## Dy5Mg24 [I-43m]
r2SCAN meta-GGA results
ratio of absorption cross-section to particle volume for a small sphere suspended in water at wavelengths of 400 to 700 nm: 14 μm²/μm³
ratio of absorption cross-section to particle volume for a small sphere suspended in water at wavelengths of 700 to 1350 nm: 3.6 μm²/μm³

## ScMg2CSb [P4/mmm]
r2SCAN meta-GGA results
ρλ product along the least favorable axis: 90.9 ×10⁻¹⁶ Ω m²

## copper oxyselenite-II
r²SCAN+U results
average volume per atom: 12.6 Å^3/atom

## ScRu2In [Fm-3m]
r2SCAN meta-GGA results
Sc-3d N(E_F) per eV per Sc atom: 0.37
Ru-4d N(E_F) per eV per Ru atom: 1.72
In-5s N(E_F) per eV per In atom: 0.22
In-5p N(E_F) per eV per In atom: 0.38

## Y2SnF8 [C2/m]
r2SCAN meta-GGA results
Y 4d PDOS per atom integrated over occupied states: 0.9
centre of gravity of the occupied Y 4d states with respect to the top of the valence band: -4.78 eV
Sn 5s PDOS per atom integrated over occupied states: 1.9
centre of gravity of the occupied Sn 5s states with respect to the top of the valence band: -3.17 eV
Sn 5p PDOS per atom integrated over occupied states: 0.7
centre of gravity of the occupied Sn 5p states with respect to the top of the valence band: -4.70 eV

## Th2Co7 [P63/mmc]
r2SCAN meta-GGA results
g(E_F): 0.98 per eV per atom

## SrCa2Zn2Ga2 [R-3m]
r2SCAN meta-GGA results
g(E_F): 0.37 per eV per atom

## HfVFe4 [F-43m]
r2SCAN meta-GGA results
on-site magnetic moment m_Hf: -0.40 Bohr magnetons
on-site magnetic moment m_V: -2.18 Bohr magnetons
on-site magnetic moment m_Fe: 2.48 Bohr magnetons

## Mg5Rh6Al [Immm]
r2SCAN meta-GGA results
E_form: -0.61 eV/atom

## Ga2TeSe2 [Cc]
r²SCAN+rVV10 results
E_form: -0.56 eV/atom

## Sb2SiTe4 [R-3m]
r²SCAN+rVV10 results
bulk modulus B_0: 34 GPa

## KTlGeSeS2 [P-1]
r²SCAN+rVV10 results
E_hull: 10 meV/atom
cohesive energy E_c: 3.48 eV/atom
D_calc: 4.51 g/cm3
SOC-corrected formation energy: -0.755 eV/atom